Calculated properties

1. iridium (Ir) in Fm-3m, #225, (111) cleavage with Ca replacing Ir atoms at the fracture plane, 3.91 Ca per nm² or 1 per 4 primitive cells of the plane, neutral cell, cut between atomic planes 2.22 Å apart: r2SCAN+rVV10 on r2SCAN geometries (remark: the same calculation in r2SCAN missed its lab check) relaxed ΔW_sep per Ca atom (bulk-to-surface E_seg, negative if embrittling) -2.22 eV, change in relaxed work of separation ΔW_sep/W_sep,0 relative to the pure crystal -23.5 %